Formula  Space group  System  Theory  Result
SrCaCd₄Sb₄ (010)  #12  4.7-Å-thick slab  GGA-PBEsol  mean distance to the closest neighbouring atom 2.891 Å; film thickness (nucleus to nucleus) 3.092 Å; shortest nearest-neighbor distance 2.810 Å
half-Heusler ScPdSb (110)  #216  6.7-Å-thick slab  GGA-PBEsol  mean distance to the closest neighbouring atom 2.662 Å; film thickness (nucleus to nucleus) 4.752 Å; shortest nearest-neighbor distance 2.587 Å
InNbSi₂ (112̄0)  #160  3.4-Å-thick slab  GGA-PBEsol  mean distance to the closest neighbouring atom 2.561 Å; film thickness (nucleus to nucleus) 2.566 Å; shortest nearest-neighbor distance 2.435 Å
cadmium chloride  #166  two-dimensional structure, 2 layers thick  PBE+D3(BJ)  mean distance to the closest neighbouring atom 2.658 Å; thickness t measured between outermost atomic centres 8.794 Å; mean layer spacing 5.888 Å